## monoclinic Pd2Sc3Si4 (C2/m, #12)
r2SCAN results
Sc-3d N(EF) per eV per Sc atom: 0.56
Pd-4d N(EF) per eV per Pd atom: 0.17
Si-3p N(EF) per eV per Si atom: 0.18